The (0 1 0) surface of Rb2LiPO4 [Cmc2_1] was studied in r²SCAN, where its IP equals 4.00 eV.

The (010) surface of Rb2Hg3Se4 [Ibam] was studied in r2SCAN+rVV10, where its IP equals 5.07 eV.